## As2 Ca2 N1 Ru2 in C2/m
r²SCAN results
reflectance at 450 nm: 40 %
reflectance at 550 nm: 48 %
reflectance at 633 nm: 48 %
reflectance at 650 nm: 49 %

## Mg2 Ru1 Y3 in Cmmm
r²SCAN results
reflectance at 450 nm: 52 %
reflectance at 550 nm: 54 %
reflectance at 633 nm: 53 %
reflectance at 650 nm: 53 %

## Nb$_2$InC MAX phase in P6$_3$/mmc
r²SCAN results
reflectance at 450 nm: 53 %
reflectance at 550 nm: 47 %
reflectance at 633 nm: 46 %
reflectance at 650 nm: 46 %

## In1 S1 Zr3 in Cmcm
r²SCAN results
reflectance at 450 nm: 48 %
reflectance at 550 nm: 50 %
reflectance at 633 nm: 52 %
reflectance at 650 nm: 52 %

## Ga1 In6 Sn5 in Immm
r²SCAN results
reflectance at 450 nm: 85 %
reflectance at 550 nm: 85 %
reflectance at 633 nm: 86 %
reflectance at 650 nm: 86 %

## La1 Se2 Sr1 in P4/mmm
r2SCAN+rVV10 results
reflectance at 450 nm: 9 %
reflectance at 550 nm: 9 %
reflectance at 633 nm: 15 %
reflectance at 650 nm: 15 %

## Eu3Rh4Al12 in P63/mmc
r²SCAN results
reflectance at 450 nm: 50 %
reflectance at 550 nm: 46 %
reflectance at 633 nm: 45 %
reflectance at 650 nm: 45 %

## As1 La1 N1 Zn1 in R3m
r²SCAN results
reflectance at 450 nm: 14 %
reflectance at 550 nm: 26 %
reflectance at 633 nm: 44 %
reflectance at 650 nm: 46 %

## Cu10 Sr1 Y1 in Pmmm
r²SCAN results
reflectance at 450 nm: 52 %
reflectance at 550 nm: 59 %
reflectance at 633 nm: 66 %
reflectance at 650 nm: 68 %

## Ca2 Pd1 Sr1 in Pnma
r²SCAN results
reflectance at 450 nm: 46 %
reflectance at 550 nm: 62 %
reflectance at 633 nm: 69 %
reflectance at 650 nm: 70 %

## Al4 Au1 Pd3 Sr2 in P$\bar{4}$m2
r²SCAN results
reflectance at 450 nm: 65 %
reflectance at 550 nm: 73 %
reflectance at 633 nm: 73 %
reflectance at 650 nm: 73 %

## Ir1 La2 Pd1 Zn1 in P4/nmm
r²SCAN results
reflectance at 450 nm: 51 %
reflectance at 550 nm: 51 %
reflectance at 633 nm: 59 %
reflectance at 650 nm: 59 %

## Cu1 Si1 Tb1 in P6$_3$/mmc
r²SCAN results
reflectance at 450 nm: 30 %
reflectance at 550 nm: 46 %
reflectance at 633 nm: 61 %
reflectance at 650 nm: 61 %

## Cu1 Pd3 Sr2 Zn4 in P$\bar{4}$m2
r²SCAN results
reflectance at 450 nm: 55 %
reflectance at 550 nm: 70 %
reflectance at 633 nm: 72 %
reflectance at 650 nm: 73 %

## Ag5 Cu2 Zn4 in C2/m
r²SCAN results
reflectance at 450 nm: 65 %
reflectance at 550 nm: 79 %
reflectance at 633 nm: 83 %
reflectance at 650 nm: 84 %

## ScRh4Sn3 in I4/mmm
r²SCAN results
reflectance at 450 nm: 46 %
reflectance at 550 nm: 46 %
reflectance at 633 nm: 49 %
reflectance at 650 nm: 49 %